Computed values

We ran DFT-HSE06 on NiSiSb (P2_1/c) and found that its calculated band gap is 0.00 eV.
When Li7SbS2 (Imm2) is calculated with r²SCAN+rVV10, the calculated band gap is 1.37 eV.
We ran HSE06+D3 on MgGeO2(OH)2 (P2_1) and found that its calculated band gap is 5.68 eV.
When HfO(CO3) (P2_1/c) (no spin) is calculated with r²SCAN+rVV10, the calculated band gap is 5.18 eV.